DFT results

Calculations on a two-dimensional crystal of O4PbSn3 (space group Pmm2) (2 layers thick) with hybrid DFT (HSE06) yield a computed minimum direct energy gap of 2.388 eV.
Calculations on potassium hydride (KH) (space group Fm-3m) with PW91 yield a computed band-gap energy of 3.46 eV.